DFT results

otherwise bare Si(001)-(2×1), reaction CH3* + H* → CH4(g) (recombinative desorption) at the two atoms of one dimer (Si-CH3 and Ge-H), 2.36 nm² simulation cell by RPBE//r2SCAN+rVV10 (remark: r2SCAN+rVV10 missed its lab check on barriers; a higher saddle may lie on the way; other bonds change too; the surface rearranged as it relaxed) → activation barrier 2.14 eV, reverse barrier (from the adsorbed products) 1.26 eV
α-cristobalite SiO2(101) with 4.9 F per nm², etch step (*O)3SiF + H2O(g) → (*O)2SiF(OH) + *OH (H2O breaking the Si-O back bond), 1.63 nm² cell by r2SCAN+rVV10 (remark: this method missed its lab check on barriers) → activation barrier (from the adsorbed state) 1.24 eV, transition-state energy (relative to the separated reactants) 0.89 eV, reverse barrier 0.60 eV, overall barrier (largest rise from any state to a later one) 1.24 eV
Si(100)-(2×1) slab fully F-capped at the dimers, one F per dimer atom, etch step F2(g) → F (on a further Si) + F (on its neighbour Si and a further Si), with the surface's Si-Si parted (the first reaction of F2 near the Ge-Si back bond of (*Si)2GeF2; once the site has reacted with 1 F2; Ge in place of the reacting Si atom), in-plane supercell area: 1.18 nm2 by r2SCAN+rVV10 (remark: this method missed its lab check on barriers; another bond may react more easily; the saddle may be that of another motion) → activation barrier (from the adsorbed state) 0.03 eV, transition-state energy (relative to the separated reactants) -0.15 eV, reverse barrier 5.53 eV, overall barrier (largest rise from any state to a later one) 0.03 eV
a-Si₃N₄ slab terminated by NH₂ (4.3 nm⁻²) and NH (4.3 nm⁻²), reaction N-H* + Hf(NEtMe)4 → N-Hf(NEtMe)3* + HNEtMe (Hf(NEtMe)4 = tetrakis(ethylmethylamido)hafnium) at a full inhibitor layer of acetic acid (bound by AcOH + NH2* → C2H3O2* + NH3; 4.3 per nm²), 1.16 nm² periodic slab model by rev-vdW-DF2//r2SCAN+rVV10 (remark: not checked against measurements; crowded by its periodic images; its edge-sharing tetrahedra may be unusually reactive; one patch of a glass that a learned potential made; the slab has a lower form) → activation barrier (from the adsorbed state) 1.99 eV